Calculations on a C atom (bonded to 3 H and N; one of 2 alike) of intact adsorbed SiMe3(NMe2) on α-cristobalite SiO2(101) with 4.9 F per nm² (coverage 0.61 per nm²) with r2SCAN on r2SCAN+rVV10 geometries yield a net Bader charge of the carbon atom in the ground state of 0.25 e, a final-state partial charge on C from Bader analysis, including the charge of the core hole of -0.81 e, a change in adsorbate Bader electron population from the ground state to the core-hole state (overestimates electron transfer) of 0.09 and a full span of initial-state C 1s XPS shifts within the set of like atoms (highest − lowest) of 0.11 eV.